Computed values

r2SCAN+rVV10 gives a (110)-stacked superlattice of perovskite-structured BaTiO3 and CaTiO3 (1/1 cation-layer sequence, zero-stress relaxation, Amm2 phase) (remark: not checked against measurements; functionals give different forms of the perovskite cell) an average distance from Ba to its bonded neighbors of 2.809 Å, a min. Ba bond length of 2.628 Å, a CN_eff(Ba) of 11.4, a largest deviation of Ba from its ideal lattice site of 0.16 Å, an average distance from Ca to its bonded neighbors of 2.520 Å and a min. Ca bond length of 2.386 Å.